Computed values

* NbMo (100) (#65), 6.5 Å slab: DFT (PBE) surface energy 3.15 J/m2
* ordered InP0.5Sb0.5 (11-20) (#160), 8.9 Å slab: DFT (PBEsol) (remark: doubtful: it includes the strain energy of another functional's geometry) surface energy 0.46 J/m2
* rutile-type chromium(IV) oxide (100), 4.4 Å slab: vdW-DF-cx (remark: doubtful: it includes the strain energy of another functional's geometry) surface energy 1.39 J/m2
* HfTaC2 (11-20) (#166), 4.8 Å slab: DFT (PBEsol) surface energy 3.93 J/m2